Simulation summary

compound, symmetry, method, result
Co2Al3Ga, Pn-3m, DFT-r2SCAN, formation energy -0.19 eV/atom
Ti4V2PdAu, Pm, DFT-HSE06, density of states within about 0.4 eV of the Fermi level 0.579 states/eV per atom